Simulation summary

Q: What does ωB97X-D3(BJ) give for the product complex for the gas-phase ligand-exchange reaction RhCl3 + SiH2Cl2 → RhHCl2 + SiHCl3 (calculated as a singlet)?
A: The rhodium–silicon interatomic distance for the additional bond joining the reactants is 2.31 angstrom, the order of the additional rhodium-silicon bond between the two reacting species from Mayer analysis is 0.70, the rhodium–hydrogen interatomic distance for the additional bond joining the reactants is 1.69 angstrom, the order of the additional rhodium-hydrogen bond between the two reacting species from Mayer analysis is 0.37 and the total Hirshfeld charge of the reactant 1 fragment is -0.20 e.